ZrSnTe (P4/nmm), wavelength: 633, thickness: 10
functional: r²SCAN+rVV10
chroma C*: 1
share of sunlight that a flat surface absorbs: 52 %
transmittance of daylight through a film 10 nm thick: 22 %
width of the hyperbolic range of photon energy: 0.40 eV
contrast of the reflectance between polarisations at 633 nm: 3 points

SrAlO(BO3) (Pccn)
functional: r2SCAN
energy of formation: -3.13 eV per atom

TlAlMo2O8 (P-3m1)
functional: HSE06
calculated least direct gap: 5.32 eV

In2SeS (C2/c)
functional: r²SCAN+rVV10
hole mass in the heaviest direction: 2.00 mₑ
holes' distance to the next band at their edge: 0.24 eV
electrons' least distance to the next band, among the states near their edge: 0.47 eV
holes' least distance to the next band, among the states near their edge: 0.05 eV
mean mass of the heavier carrier: 0.41 mₑ
contrast between the electrons' and the holes' directions: 58.1

LiTl2ScCl6 (R-3)
functional: r²SCAN+rVV10
net moment: 0.00 μB per atom

HfPdGe (F-43m)
functional: r²SCAN+rVV10
density: 10.56 g/cm³
energy above competing phases: 106 meV/atom
cohesive energy: 5.84 eV/atom

Li3Pd2Br7 (P-1)
functional: r²SCAN+rVV10
volume: 22.9 Å³ per atom

WMoTe4 (P-6m2)
functional: r2SCAN
mean electron mass: 0.50 electron masses